Computed values

HfO2 film on the Si(001) substrate, O atom (bonded to 3 Hf at 2.01 to 2.18 Å; 3.7 Å from the defect's centre; 3.1 Å into the amorphous HfO2 from the interface) at an O vacancy (charge +1; spin moment 1 μB; 0.9 Å into the amorphous HfO2 from the interface) in a stack by r²SCAN ΔSCF on HSE06 geometries (remark: atoms' shifts narrowly missed their lab check; one small model of the interface; the mean of any spin-split line) -> O 1s core-level shift (CLS) referenced to the same atom in the defect-free cell 0.32 eV
hydroxylated (0001) surface of α-Al2O3 with a bridging OH density of 15.3 nm⁻², O atom (in a molecule with no bond to the surface; bonded to H and C; donating an H bond to O) of intact adsorbed acetic acid, θ = 0.73 nm⁻² by HSE06 ΔSCF on r²SCAN+rVV10 geometries (remark: not checked against measurements) -> O 1s core-level shift (CLS) from the O with H and C as bonded neighbors in an isolated AcOH molecule -2.58 eV
amorphous HfO2 on amorphous InGaZnO4, O atom (bonded to 1 O at 1.48 Å and 3 Hf at 2.18 to 2.66 Å; 5.3 Å from the defect's centre; 4.0 Å into the amorphous HfO2 from the interface) at an O vacancy with added 2 F (charge +2; 0.9 Å into the amorphous HfO2 from the interface) in a stack by r²SCAN ΔSCF on HSE06 geometries (remark: atoms' shifts narrowly missed their lab check; one small model of the interface; includes a wider rearrangement of the stack; atoms move off their sites; a final state kept from drawing electrons into an empty level; the band offset between the layers probably has the wrong sign) -> O 1s BE shift (reference: mean peak position inside the amorphous InGaZnO4, defect absent) 1.87 eV
a-Al2O3 on a-In3GaZn2O8, O atom (bonded to 1 H at 0.98 Å, 1 Zn at 1.97 Å and 1 In at 2.14 Å; bonded to the added H; 1.7 Å into the amorphous In3GaZn2O8 from the interface) at an O vacancy with added 2 H (charge +2; 2.0 Å into the amorphous In3GaZn2O8 from the interface) in a stack by r²SCAN ΔSCF on HSE06 geometries (remark: atoms' shifts narrowly missed their lab check; one small model of the interface; includes a wider rearrangement of the stack; the passivant doesn't stay bonded at the defect) -> O 1s BE shift (reference: mean peak position inside the amorphous In3GaZn2O8, defect absent) 1.41 eV
amorphous In-Zn oxide (In:Zn = 1:3), O atom (of a hydroxyl; neighbours Zn at 2.04 Å (which has 5 O), Zn at 2.10 Å (4 O), In at 2.32 Å (6 O); H at 0.970 Å; 0.97 Å from the defect) at interstitial H (charge +1; as a hydroxyl; nearest metals Zn at 2.4 Å, Zn at 2.4 Å, Zn at 2.4 Å, In at 2.5 Å and In at 2.7 Å) by LAK ΔSCF on r²SCAN geometries (remark: a learned potential made the glass; without the cell's charged background, about 0.2 eV higher per unit of positive charge) -> ΔBE(O 1s) relative to the O mean in the defect-free film 1.62 eV
amorphous phase of In-Ga-Zn-O with 2:1:1 cation stoichiometry, O atom (of a hydroxyl; neighbours Ga at 2.12 Å (which has 6 O), In at 2.18 Å (6 O), In at 2.33 Å (6 O); H at 0.978 Å; 0.98 Å from the defect) at interstitial H (charge +1; as a hydroxyl; nearest metals In at 2.6 Å, In at 2.8 Å, Ga at 2.8 Å, In at 2.9 Å and Ga at 3.1 Å) by r²SCAN ΔSCF (remark: a learned potential made the glass; without the cell's charged background, about 0.2 eV higher per unit of positive charge) -> ΔBE(O 1s) relative to the O mean in the defect-free film 2.07 eV
HfZrO4 (Pc), Si on Hf's site next to interstitial H, polar orthorhombic phase, Hf and Zr in alternate (001) planes, charge -1, atom: O with 1 Hf at 2.07 Å and 2 Zr at 2.07 to 2.15 Å, 2.2 Å from the defect by r²SCAN ΔSCF (remark: such values missed their lab check) -> ΔE_B(O 1s) relative to the same site in the perfect lattice -0.89 eV, O 1s core-level shift with respect to the site-averaged pristine bulk value -0.67 eV, initial-state term of ΔE_B(O 1s) (defective minus perfect crystal, same site) -0.80 eV, final-state contribution to the O 1s core-level shift relative to the same site in the perfect crystal -0.09 eV
(101) surface of α-cristobalite SiO2 with a single-silanol density of 4.9 nm⁻², O atom (in C6H20HfN3O3Zr; bonded to H and Hf; accepting an H bond from O) of the adsorbed product of the step Hf-O-H* + Zr(NMe2)4 → Hf-O-Zr(NMe2)3* + HNMe2 (earlier: HfCl4 binds at O-H and loses Cl as HCl, then H2O replaces the grafted group's Cl with OH, releasing HCl (three times)), θ = 0.61 nm⁻² by HSE06 ΔSCF on r²SCAN+rVV10 geometries (remark: not checked against measurements; the product may have lower forms) -> O 1s core-level shift with respect to O bound to 2 H atoms in gaseous H2O -1.98 eV
a-InGaZnO4 at a low density of 4.75 g/cm³, O atom (neighbours Zn at 1.89 Å (which has 4 O), Zn at 2.01 Å (4 O), In at 2.07 Å (5 O)), pristine, quenched model 7 by HSE06 ΔSCF on r²SCAN geometries (remark: not checked against measurements; a learned potential made the glass) -> ΔBE(O 1s) relative to the O mean in the defect-free film -0.62 eV
amorphous In-Ga-Zn oxide (In:Ga:Zn = 1:3:6), O atom (neighbours Ga at 1.84 Å (which has 4 O), Zn at 2.04 Å (4 O), Zn at 2.06 Å (4 O), In at 2.20 Å (6 O); 3.68 Å from the defect) at an O vacancy (charge +2; the missing O was bonded to 2 In, 1 Ga and 1 Zn; nearest metals In at 2.0 Å, Zn at 2.2 Å, Ga at 2.3 Å, In at 2.7 Å and Zn at 3.3 Å) by LAK ΔSCF on r²SCAN geometries (remark: not checked against measurements; a learned potential made the glass; includes a lasting rearrangement of the glass; without the cell's charged background, about 0.2 eV higher per unit of positive charge) -> ΔBE(O 1s) relative to the O mean in the defect-free film 0.29 eV
amorphous Al2O3 on amorphous SiO2, O atom (bonded to 2 Si at 1.60 to 1.61 Å with an angle of 150°; 2.4 Å from the defect's centre; 6.4 Å into the amorphous SiO2 from the interface) at an O vacancy (charge 0; 5.9 Å into the amorphous SiO2 from the interface) in a stack by PBEsol ΔSCF on HSE06 geometries (remark: atoms' shifts narrowly missed their lab check; one small model of the interface; includes this model's interface dipole) -> O 1s BE shift (reference: mean peak position inside the amorphous Al2O3, defect absent) 0.44 eV, initial-state O 1s CLS vs. the mean line of the defect-free a-Al2O3 interior 0.04 eV, final-state contribution to the O 1s core-level shift relative to the mean line inside defect-free amorphous Al2O3 0.40 eV
amorphous InGaO_x (In/Ga = 3/1), O atom (of a hydroxyl; neighbours In at 2.13 Å (which has 6 O), In at 2.27 Å (6 O), In at 2.30 Å (6 O); H at 1.003 Å; 1.0 Å from the defect) at interstitial H (charge +1; as a hydroxyl; nearest metals In at 2.5 Å, In at 2.7 Å, In at 2.7 Å, In at 2.9 Å and In at 3.0 Å) by r²SCAN ΔSCF (remark: a learned potential made the glass; includes a lasting rearrangement of the glass; without the cell's charged background, about 0.2 eV higher per unit of positive charge) -> ΔBE(O 1s) relative to the O mean in the defect-free film 1.54 eV
o-HfO2(100) on a-Al2O3, O atom (bonded to 3 Al at 1.76 to 1.87 Å; 4.9 Å into the amorphous Al2O3 from the interface) in a stack by PBEsol ΔSCF on HSE06 geometries (remark: atoms' shifts narrowly missed their lab check; one small model of the interface; the band offset between the layers probably has the wrong sign) -> O 1s core-level shift (CLS) from the average BE inside the orthorhombic HfO2 layer 0.28 eV, initial-state part of the O 1s shift (relative to the mean line inside the orthorhombic HfO2) -0.80 eV, final-state (screening) part of the O 1s shift (relative to the mean line inside the orthorhombic HfO2) 1.08 eV
amorphous InZnO_x (In/Zn = 2/1), O atom (of a hydroxyl; neighbours In at 2.19 Å (which has 5 O), In at 2.25 Å (6 O), In at 2.42 Å (6 O); H at 0.979 Å; 0.98 Å from the defect) at an O vacancy holding two H (charge +2; as one H on metal and a hydroxyl; the missing O was bonded to 4 In; nearest metals In at 2.1 Å, In at 2.2 Å, In at 2.7 Å, In at 3.1 Å and In at 3.5 Å) by HSE06 ΔSCF on r²SCAN geometries (remark: a learned potential made the glass; without the cell's charged background, about 0.2 eV higher per unit of positive charge) -> ΔBE(O 1s) relative to the O mean in the defect-free film 1.45 eV
amorphous phase of In-Ga-Zn-O with 5:1:3 cation stoichiometry, O atom (neighbours In at 2.13 Å (which has 5 O), In at 2.14 Å (5 O), In at 2.21 Å (6 O), In at 2.24 Å (6 O); 3.0 Å from the defect) at interstitial H (charge -1; as H on metal; nearest metals In at 2.0 Å, In at 2.0 Å, Zn at 2.4 Å, Zn at 2.8 Å and In at 3.6 Å) by LAK ΔSCF on r²SCAN geometries (remark: not checked against measurements; a learned potential made the glass; usually not the lowest form at this charge; without the cell's charged background, about 0.2 eV higher per unit of positive charge) -> ΔBE(O 1s) relative to the O mean in the defect-free film -0.03 eV
bare β-Si3N4(0001), O atom (in OH; bonded to H, and to Si of the surface; donating an H bond to N) of reacted acetic acid (split into C2H3O (on N and Si) and OH (on Si)), coverage 0.67 per nm² by HSE06 ΔSCF on r²SCAN+rVV10 geometries (remark: not checked against measurements; the surface is metastable, as it has a lower form; other products may be lower) -> O 1s core-level shift (CLS) from the O with H and C as bonded neighbors in an isolated AcOH molecule -2.83 eV
anatase TiO2 (I41/amd), Y on Ti's site, charge -1, atom: O with 2 Ti at 1.91 to 1.93 Å and 1 Y at 2.24 Å, 2.2 Å from the defect by r²SCAN ΔSCF (remark: such values missed their lab check) -> O 1s core-level shift (CLS) referenced to the ideal bulk crystal -0.36 eV, initial-state O 1s binding-energy shift with respect to the pristine crystal -0.40 eV, final-state term of the O 1s CLS (referenced to the defect-free bulk) 0.04 eV
amorphous GaZnO_x (Ga/Zn = 1/2), O atom (neighbours Ga at 1.87 Å (which has 4 O), Zn at 1.93 Å (4 O), Zn at 2.00 Å (5 O), Zn at 2.01 Å (4 O)), pristine, quenched model 2 by HSE06 ΔSCF on r²SCAN geometries (remark: not checked against measurements; a learned potential made the glass) -> ΔBE(O 1s) relative to the O mean in the defect-free film -0.03 eV
bare Cu(111), O atom (in Cl3MoO; bonded to Mo) of the adsorbed product of the step MoOCl4 → MoOCl3* + Cl*, coverage 1.14 per nm² by r²SCAN ΔSCF on r²SCAN+rVV10 geometries (remark: not checked against measurements; may be in another magnetic state; the product may have lower forms) -> ΔBE(O 1s) vs. O bonded to Mo in MoOCl4(g) (adsorbate-free surface work function Φ added) -4.56 eV, ΔBE_initial(O 1s) vs. O bonded to Mo in MoOCl4(g), with Φ of the adsorbate-free surface added -1.72 eV, final-state relaxation contribution to the O 1s chemical shift from oxygen bonded to molybdenum in the free MoOCl4 molecule, vacuum-referenced by adding the adsorbate-free surface's work function -2.84 eV
BN (F-43m), C_N–O_N center, charge 0, atom: O with 4 B at 1.59 to 1.74 Å, part of the defect by r²SCAN ΔSCF (remark: such values missed their lab check) -> O 1s core-level shift with respect to O_N in the +1 charge state -0.87 eV, initial-state component of the O 1s XPS chemical shift, referenced to oxygen substituting for nitrogen in the +1 charge state -0.87 eV, final-state relaxation contribution to the O 1s BE shift (reference: O on the N sublattice at charge +1) 0.00 eV
4H-SiC(0001), with one OH on each top Si atom, O atom (bonded to O and Si of the surface) of reacted atomic O (turned into HO2 (with OH from the slab, on Si)), coverage 1.02 per nm² by HSE06 ΔSCF on r²SCAN+rVV10 geometries (remark: not checked against measurements; an idealized termination; other products may be lower; less sure, as electrons probably drifted into a level that the hole pulls down) -> O 1s core-level shift with respect to O bound to 2 H atoms in gaseous H2O -2.26 eV
bare RuAl(110), O atom (bonded to S) of intact adsorbed SO2, coverage 1.00 per nm² by r²SCAN ΔSCF on r²SCAN+rVV10 geometries (remark: not checked against measurements) -> ΔBE(O 1s) vs. O bonded to S in SO2(g) (adsorbate-free surface work function Φ added) -5.24 eV, ΔBE_initial(O 1s) vs. O bonded to S in SO2(g), with Φ of the adsorbate-free surface added -1.53 eV, final-state relaxation contribution to the O 1s chemical shift from oxygen bonded to sulfur in the free SO2 molecule, vacuum-referenced by adding the adsorbate-free surface's work function -3.71 eV
clean (-111)-oriented monoclinic ZrO2 surface, O atom (bonded to C, and to Zr of the surface) of intact adsorbed acetic acid, θ = 0.75 nm⁻² by r²SCAN ΔSCF on r²SCAN+rVV10 geometries (remark: not checked against measurements; at best metastable, as a reacted form is lower) -> O 1s binding energy shift relative to O bonded to C in gas-phase AcOH -1.85 eV, O 1s initial-state shift vs. C-bound O in AcOH(g) 0.22 eV, final-state term of ΔBE(O 1s) vs. gas-phase AcOH (reference O bonded to C) -2.07 eV
amorphous InGaO_x (In/Ga = 1/2), hydroxyl's O at interstitial H (charge +1) by HSE06 ΔSCF on r²SCAN geometries (remark: a learned potential made the glass; without the cell's charged background, about 0.2 eV higher per unit of positive charge; some sites include a lasting rearrangement of the glass) -> O 1s core-level shift (CLS) averaged over 8 sites and referenced to the mean O binding energy in the defect-free film 1.05 eV, O 1s binding energy minus its mean over O atoms in the defect-free film, lowest of 8 sites 0.60 eV, O 1s BE shift vs. the defect-free film's O mean (highest of 8 sites) 1.61 eV